Simulation summary

a vacuum-separated HfO2 (111) slab containing 8 cation planes and constructed from the non-centrosymmetric orthorhombic structure (space group Pca2_1) (c as the polar axis, 4 O removed from each side per 45 Å² cell, 2 F added for every O removed) was studied in r²SCAN+rVV10 (remark: not checked against measurements; the k-mesh can miss a band edge), where its ionization energy at the positive polar face equals 6.64 eV, its ionization potential of the negatively polarized surface equals 9.00 eV, its P+ surface electron affinity equals 4.01 eV, its P− surface electron affinity equals 6.37 eV and its computed bandgap energy (counting any surface states) equals 2.63 eV.

a free-standing (100) film of 6 cation layers cut from polar orthorhombic (Pca21) ZrO2 (polar axis c, with 1 HCl taken up on each face per 26 Å² cell) was studied in one-shot HSE06 on r²SCAN+rVV10 orbitals and geometries (remark: this method missed its lab check; sensitive to the arrangement of H; the k-mesh can miss a band edge), where its IE from the bulk valence band edge (two-face mean) equals 9.18 eV.

Within one-shot HSE06 on r²SCAN+rVV10 orbitals and geometries, a vacuum-separated Hf0.5Zr0.5O2 (001) slab containing 4 cation planes and constructed from the non-centrosymmetric orthorhombic structure (space group Pca2_1) (spontaneous polarization along c, Hf and Zr on alternating atomic planes, 1 × 2 lateral cell, positive face gains and negative face loses 1 O²⁻ per 53 Å²) (remark: not checked against measurements; it may have no barrier to the lower form; only metastable; the k-mesh can miss a band edge) is found to have an ionization energy at the positive polar face of 8.69 eV, an ionization potential of the negatively polarized surface of 7.97 eV, a P+ surface electron affinity of 3.74 eV, a P− surface electron affinity of 3.01 eV and a computed bandgap energy (counting any surface states) of 4.96 eV.